LiY$_2$SbO$_6$ [P2$_1$/c, No. 14], element: Li, temperature: 1000, vacancies: 2 by PET-MAD, by classical dynamics (remark: an upper limit) -> log10 of Li's tracer diffusion coefficient (or its upper limit) at 1000 K with 2% of its sites empty, in dynamics under a universal potential -7.45 cm²/s, log10 of Li's ionic conductivity (or its upper limit) at 1000 K with 2% of its sites empty, in dynamics under a universal potential -3.28 S/cm